| crystal | case | method | remark | result |
|---|---|---|---|---|
| bimolecular gas-phase abstraction step H + IrH(PF3)4 → Ir(PF3)4 + H2 | - | PW6B95-D3(BJ)//ωB97X-D3(BJ) | the same calculation in ωB97M-V missed its lab check on activation energies; strong spin-orbit coupling is left out | activation enthalpy at 298 K (from separated reactants, doublet path) -2.3 kJ/mol |
| dissociation of adsorbed HCOOH into HCOO* and H* on Ru(0001) bearing 1.3 2,4-dimethylpentadienyl per nm² | 1.59 nm² cell, dmpd: 2,4-dimethylpentadienyl | r2SCAN+rVV10//rev-vdW-DF2 | the same calculation in rev-vdW-DF2 missed its lab check on clean surfaces' barriers; any barrier to entering the layer is left out | energy of the transition state relative to the gas-phase reactant -0.77 eV |
| gaseous Zr(SiH3)(NMe2)3⁻ | doublet, anion of: tris(dimethylamido)(silyl)zirconium | ωB97X-D3(BJ) | - | largest N-Zr-Si angle 114 degrees |
| short-circuited Mo(110)/ZrO2(001)/Mo(110) capacitor with a polar Pca2_1 film | 8 cation planes thick, bcc Mo strained to fit the film, abrupt single-domain model, polarization counted from cubic fluorite, with 1 O removed for each outermost cation at its top interface, polarized toward the top interface, at the interface that the polarization points away from | r2SCAN+rVV10 | not checked against measurements | areal density of contacts from the film's O to the electrode's Mo 18.8 per nm²; shortest length of contacts from the film's O to the electrode's Mo 2.08 Å; mean length of contacts from the film's O to the electrode's Mo 2.19 Å; areal density of contacts from the film's Zr to the electrode's Mo 27.5 per nm²; shortest length of contacts from the film's Zr to the electrode's Mo 2.91 Å; mean length of contacts from the film's Zr to the electrode's Mo 3.41 Å |